MgScCu<sub>2</sub> (space group P6<sub>3</sub>/mmc, No. 194), (10-10)-oriented surface, 11.4 Å thick
functional: r2SCAN+rVV10
work function φ: 3.78 eV

CsRbTlBi (space group Imm2), (010) surface, 15.7 Å film
functional: r2SCAN+SOC
remark: doubtful: it includes the strain energy of another functional's geometry
surface energy γ: 0.25 J/m^2

Pb<sub>5</sub>SnS<sub>4</sub>Se<sub>2</sub> (space group P-3m1, No. 164)
functional: MS2
remark: doubtful: the gap is so narrow that the bands may be inverted
m<sub>e</sub>*: 0.14 mₑ

LaGaOSe<sub>2</sub> (space group Pca2<sub>1</sub>, No. 29)
functional: DFT-r2SCAN
lattice parameter along the a axis: 5.999 Å
cell length b: 12.30 Å
unit-cell parameter c: 5.978 Å